r²SCAN gives Mn3RuN (space group Pmmm) a single-crystal elastic constant C11 of 284 GPa, a single-crystal elastic constant C12 of 85.5 GPa, a single-crystal elastic constant C13 of 47.9 GPa, a single-crystal elastic constant C22 of 315 GPa, a single-crystal elastic constant C23 of 94.8 GPa and a single-crystal elastic constant C33 of 273 GPa.

r²SCAN predicts that NaLaCu$_2$P$_2$ (space group P$\bar{3}$m1, No. 164) has a shortest Cu–P distance of 2.35 Å, a shortest Na–Cu distance of 3.03 Å and a shortest La–P distance of 3.05 Å.

r2SCAN+U predicts that Cs$_2$HgPuBr$_6$ (space group Pmmn, No. 59) has a mean atoms-in-molecules (AIM) charge on Cs of 0.89 e, a mean atoms-in-molecules (AIM) charge on Hg of 0.06 e, a mean atoms-in-molecules (AIM) charge on Pu of 2.08 e and a mean atoms-in-molecules (AIM) charge on Br of -0.65 e.

r2SCAN+U+rVV10 predicts that NiTcCl$_6$ (space group P$\bar{3}$1m, No. 162) has a shortest Tc–Cl distance of 2.36 Å and a shortest Ni–Cl distance of 2.40 Å.